DFT results

Calculations on rhombohedral GeTe with an independent-particle absorption spectrum (r²SCAN, shifted to HSE06's gap) (remark: by direct transitions alone, 0.20 eV above the indirect gap) yield a photon energy at which the absorption coefficient reaches 1 μm⁻¹ of 1.00 eV.
Calculations on TeSe [P3221] (gap: HSE06, wavelength: 589, thickness: 500) with r²SCAN+D4 with independent particles and HSE06's gap, where absorption reaches 1 per μm (remark: by direct transitions alone, 0.10 eV above the indirect gap) yield a photon energy at which the absorption coefficient reaches 1 μm⁻¹ of 1.24 eV.
Calculations on Li3AuS2 [Ibam] (gap: HSE06, wavelength: 589, thickness: 500) with r²SCAN+rVV10 with independent particles and HSE06's gap, where absorption reaches 1 per μm yield a photon energy at which the absorption coefficient reaches 1 μm⁻¹ of 3.33 eV.
Calculations on CaCdO2 [P4/mmm] with r²SCAN with independent particles and HSE06's gap, where absorption reaches 1 per μm (remark: by direct transitions alone, 1.05 eV above the indirect gap) yield a photon energy at which the absorption coefficient reaches 1 μm⁻¹ of 2.83 eV.
With r²SCAN+rVV10 with independent particles and r²SCAN+rVV10's gap, where absorption reaches 1 per μm, we obtain for K3OBr [Pm-3m] a photon energy at which the absorption coefficient reaches 1 μm⁻¹ of 1.40 eV.
With r²SCAN+rVV10 with independent particles and HSE06's gap, where absorption reaches 1 per μm, we obtain for TcO3F [P21/c] a photon energy at which the absorption coefficient reaches 1 μm⁻¹ of 4.34 eV.
With r²SCAN with independent particles and HSE06's gap, where absorption reaches 1 per μm, we obtain for orthorhombic Na2SnI4 [No. 69] (gap: HSE06, wavelength: 589, thickness: 500) (remark: by direct transitions alone, 0.17 eV above the indirect gap) a photon energy at which the absorption coefficient reaches 1 μm⁻¹ of 2.55 eV.
Calculations on monoclinic ThTiCl8 [No. 5] with r²SCAN+rVV10 with independent particles and HSE06's gap, where absorption reaches 1 per μm yield a photon energy at which the absorption coefficient reaches 1 μm⁻¹ of 3.67 eV.
Calculations on trigonal KSb3Te2 [No. 164] (gap: HSE06, wavelength: 589, thickness: 30) with r²SCAN with independent particles and HSE06's gap, where absorption reaches 1 per μm yield a photon energy at which the absorption coefficient reaches 1 μm⁻¹ of 0.56 eV.
Calculations on γ-GaSe [R3m] with r²SCAN with independent particles and vdW-DF-cx's gap, where absorption reaches 1 per μm yield a photon energy at which the absorption coefficient reaches 1 μm⁻¹ of 1.53 eV.
Calculations on orthorhombic KCuHfS3 [No. 63] (gap: HSE06, wavelength: 589, thickness: 500) with r²SCAN with independent particles and HSE06's gap, where absorption reaches 1 per μm (remark: by direct transitions alone, 0.07 eV above the indirect gap) yield a photon energy at which the absorption coefficient reaches 1 μm⁻¹ of 1.71 eV.
Calculations on trigonal LiYSe2 [No. 156] with r²SCAN+rVV10 with independent particles and HSE06's gap, where absorption reaches 1 per μm (remark: by direct transitions alone, 2.24 eV above the indirect gap) yield a photon energy at which the absorption coefficient reaches 1 μm⁻¹ of 3.31 eV.